Computed values

We ran r2SCAN+rVV10 on Sc6Se5 in C2/m and found that its rigidity modulus is 39 GPa and its Young's modulus of elasticity is 101 GPa. When TaVMo2B4 in Cm is calculated with r2SCAN, the rigidity modulus is 216 GPa and the Young's modulus of elasticity is 525 GPa. We ran r2SCAN+rVV10 on Ag2CuSbTe4 in I-42m and found that its rigidity modulus is 12 GPa and its Young's modulus of elasticity is 33 GPa. When Ti4Ga2AlGe5 in I-4m2 is calculated with PBEsol, the rigidity modulus is 84 GPa and the Young's modulus of elasticity is 205 GPa. When NaYZnWO6 in P21 is calculated with r2SCAN, the rigidity modulus is 59 GPa and the Young's modulus of elasticity is 155 GPa. When Ga4S3 in Pnnm is calculated with r2SCAN+rVV10, the rigidity modulus is 28 GPa and the Young's modulus of elasticity is 67 GPa. We ran r2SCAN on Mo4Cr5 in I4/mmm and found that its rigidity modulus is 114 GPa and its Young's modulus of elasticity is 278 GPa. We ran r2SCAN on HfFeSi2 in Immm and found that its rigidity modulus is 114 GPa and its Young's modulus of elasticity is 273 GPa. We ran r2SCAN on HfZr7 in P-6m2 and found that its rigidity modulus is 44 GPa and its Young's modulus of elasticity is 114 GPa. We ran r2SCAN+rVV10 on Cs3Au3Bi2 in R-3m and found that its rigidity modulus is 7 GPa and its Young's modulus of elasticity is 19 GPa. We ran r2SCAN on Ca47MoSn16O16 in I4/mmm and found that its rigidity modulus is 49 GPa and its Young's modulus of elasticity is 115 GPa. When PtPb in P63/mmc is calculated with r2SCAN, the rigidity modulus is 34 GPa and the Young's modulus of elasticity is 93 GPa. We ran r2SCAN on Nb3B3C in Cmcm and found that its rigidity modulus is 201 GPa and its Young's modulus of elasticity is 490 GPa. We ran r2SCAN on ZrTiAl in P63/mmc and found that its rigidity modulus is 55 GPa and its Young's modulus of elasticity is 142 GPa. We ran r2SCAN+rVV10 on YNiGa in Pnma and found that its rigidity modulus is 32 GPa and its Young's modulus of elasticity is 86 GPa. When B2 IrGa is calculated with r2SCAN, the rigidity modulus is 69 GPa and the Young's modulus of elasticity is 188 GPa. We ran r2SCAN on ScRh18Zn10B8 in P4/mbm and found that its rigidity modulus is 81 GPa and its Young's modulus of elasticity is 215 GPa. We ran PBEsol on Tm7TiTa8C16 in P-1 and found that its rigidity modulus is 179 GPa and its Young's modulus of elasticity is 431 GPa. When CsIO3 in R3m is calculated with r2SCAN, the rigidity modulus is 14 GPa and the Young's modulus of elasticity is 36 GPa. We ran r2SCAN on La3IrCd3 in R-3 and found that its rigidity modulus is 15 GPa and its Young's modulus of elasticity is 42 GPa. When Ba7Sr8MoO16 in C2/m is calculated with r2SCAN, the rigidity modulus is 43 GPa and the Young's modulus of elasticity is 110 GPa. When Y2CuGe in Amm2 is calculated with r2SCAN, the rigidity modulus is 50 GPa and the Young's modulus of elasticity is 123 GPa. We ran r2SCAN+rVV10 on rocksalt NdSe in Fm-3m and found that its rigidity modulus is 34 GPa and its Young's modulus of elasticity is 90 GPa. We ran r2SCAN on ZrNiSi in Pnma and found that its rigidity modulus is 108 GPa and its Young's modulus of elasticity is 267 GPa. When ordered Mg0.8Hg0.2S in I-4 is calculated with r2SCAN, the rigidity modulus is 20 GPa and the Young's modulus of elasticity is 53 GPa. We ran r2SCAN on MnFe6Si in Cmmm and found that its rigidity modulus is 70 GPa and its Young's modulus of elasticity is 183 GPa. When MnP-type PtGe is calculated with PBEsol, the rigidity modulus is 62 GPa and the Young's modulus of elasticity is 166 GPa. When CaPt4Si2 in Pnma is calculated with r2SCAN, the rigidity modulus is 53 GPa and the Young's modulus of elasticity is 142 GPa. When In5As3Se3 in Cm is calculated with r2SCAN+rVV10, the rigidity modulus is 20 GPa and the Young's modulus of elasticity is 52 GPa. We ran r2SCAN on Sc2Pd3Ga in P-3m1 and found that its rigidity modulus is 17 GPa and its Young's modulus of elasticity is 49 GPa. We ran r2SCAN+rVV10 on Sc2Sn2O7 in Pmmn and found that its rigidity modulus is 83 GPa and its Young's modulus of elasticity is 218 GPa. When Sr3Al2O6 in R-3m is calculated with r2SCAN, the rigidity modulus is 52 GPa and the Young's modulus of elasticity is 135 GPa.